First-principles data

- cubic perovskite BaMoO3, +3.6% biaxial strain in the (001) plane: PBEsol+U calculated Eg 0.00 eV
- In1 N4 Sc2 Y1 (No. 8): r²SCAN volume 12.6 A^3/atom
- F6 K1 Sb1 (No. 148): PBEsol Voigt–Reuss–Hill shear modulus 6.36 GPa, Hill-averaged Young's modulus 16.48 GPa, elastic modulus C11 23.94 GPa, elastic modulus C12 11.39 GPa, elastic modulus C13 6.63 GPa
- AgAuSn8 (C222), -1% biaxial strain in the (100) plane: r²SCAN near-Fermi-level density of states (DOS, window half-width ≈ 0.2 eV) 0.438 states/eV per atom, half-trace of the in-plane stress tensor (compression negative) -0.845 GPa